First-principles data

gaseous Se(NHMe)(NEtMe)⁺, doublet, cation of: (ethylmethylamido)(methylamido)selenium / ωB97X-D3(BJ) (remark: the ion is at best metastable) / Se Hirshfeld charge 0.42 e / Hirshfeld group charge of NHMe 0.15 e / Hirshfeld charge on the NEtMe ligand 0.43 e / Hirshfeld spin density on Se 0.37 / Hirshfeld α−β population summed over the NHMe ligand 0.03 / integrated Hirshfeld spin density on the ethylmethylamido ligand 0.60